Calculated properties

At the harmonic transition-state theory on RPBE//rev-vdW-DF2 level, the reaction CH3OH* → CH3* + OH* on Ir(111) precovered with 1.9 acac per nm² (1.61 nm² cell, acac: acetylacetonate) (remark: the barrier may be too high, as the path starts above the reactants' lowest state; only an estimate, as no saddle converged; the reactant is unbound in this method, so this means little) shows a log10 of the forward rate constant in s⁻¹ at 200 °C of -8.5, a log10 of the forward rate constant in s⁻¹ at 300 °C of -4.6 and a log10 of the forward rate constant in s⁻¹ at 400 °C of -1.8. At the harmonic transition-state theory on r2SCAN+rVV10//rev-vdW-DF2 level, CH3CH2I* dissociating to CH3CHI* + H* on Ru(0001) at 1.9 chd/nm² (1.59 nm² cell, chd: 1,3-cyclohexadiene) (remark: the same calculation in rev-vdW-DF2 missed its lab check on clean surfaces' barriers; only an estimate, as no saddle converged; further bonds break past the saddle) shows a log10 of the forward rate constant in s⁻¹ at 200 °C of -0.9, a log10 of the forward rate constant in s⁻¹ at 300 °C of 1.6 and a log10 of the forward rate constant in s⁻¹ at 400 °C of 3.3.